{"formula": "LiBS2O8", "sg": "C2", "xc": "HSE06", "calculated lowest direct bandgap [eV]": 9.03}
{"formula": "NdPS4", "sg": "I4_1/acd", "xc": "HSE06", "remark": "4f levels left out", "calculated band gap [eV]": 3.3}